First-principles data

Crystal  Space group  Case  Method  Remark  Result  experiment
V2HfTa2C5  Immm, No. 71  -1.6% biaxial strain in the (010) plane  r²SCAN  doubtful: the k-mesh, or the interpolation on it, may be too coarse  D(E) averaged from about 0.2 eV below to about 0.2 eV above E_F 0.357 states/eV per atom  -
fcc copper  -  -  PET-OMat-S (machine-learned potential)  -  bulk modulus 145 GPa  bulk modulus 140 GPa (fcc)
CSi7  Amm2, No. 38  -  AM05  -  computed bandgap 0.0 eV  -
Sn3Se2Te  I4/mmm  +2% biaxial strain in the (100) plane  GGA-PBEsol  -  unit cell dimension c 18.55 Å; mass density 6.211 g/cm^3; average nearest-neighbor distance ⟨d_NN⟩ 3.009 Å; shortest Se nearest-neighbour distance 2.992 Å; maximum distance from Se to its first-shell neighbors 3.079 Å; out-of-plane strain normal to (100) -1.647 %  -
hcp elemental magnesium  -  -2.4% biaxial strain in the (11-20) plane  GGA-PBEsol  -  lowest q = 0 optical phonon frequency ν_opt (minus sign if imaginary) 127.6 cm⁻¹  -
Sn4C3Ge  P3m1, No. 156  -  rev-vdW-DF2  -  E_f 0.8 eV/atom  -
TaW3S8  Pmm2, No. 25  -3% biaxial strain in the (010) plane, other dimensions held  r2SCAN+D3(BJ)  -  average nearest-neighbor distance ⟨d_NN⟩ 2.394 Å; shortest S nearest-neighbour distance 2.392 Å; maximum distance from S to its first-shell neighbors 2.425 Å  -
InAu3O2  Pmma, No. 51  -  GGA-PBEsol  -  D(E) averaged from about 0.4 eV below to about 0.4 eV above E_F 0.215 states/eV per atom  -